DFT results

| Crystal | Space group | Case | Functional | Tensile surface stress averaged over directions [N/m] |
|---|---|---|---|---|
| hcp Cd | - | (10-10)-oriented surface, top layer Cd, then Cd | r²SCAN | 2.4 |
| Ba2MnV2O8(OH) | P21/m | (10-1) surface, ending in 2 O (out of BaO2) over Ba (out of BaO2) and 2 V | r2SCAN+U | 0.6 |
| tetragonal Sc4AsSe4 | I4/m | (001)-oriented surface, top layer Sc4AsSe4, then Sc4AsSe4 | r²SCAN | 1.3 |
| monoclinic Ni3Bi2S2 | C2/m | (001)-oriented surface, top layer NiS2, then Bi | r²SCAN | 0.9 |
| tetragonal Zr3Se | P42/n | (001)-oriented surface, top layer Zr (out of ZrSe), then Se (out of ZrSe) and Zr | r²SCAN | 1.2 |
| K(H2SO4)(HSO4) | P21/c | (011) surface, ending in 2 O over H | r²SCAN | 0.0 |
| tetragonal La2RhIn8 | P4/mmm | (113)-oriented surface, top layer 2 In, then LaIn | r²SCAN | 0.9 |
| monoclinic Y6Bi5Se | C2/m | (131)-oriented surface, top layer Y6Bi5Se, then Y6Bi5Se | r2SCAN+rVV10 | 1.3 |